Simulation summary

Crystal; Symmetry; Case; Functional; Remark; Enthalpy of dissolution of the solute from its elemental form [eV]
Y2C3; I-43d; dilute Cu solute; r2SCAN; "it replaces C; with a chemical potential of -0.32 eV for the replaced atom"; 1.69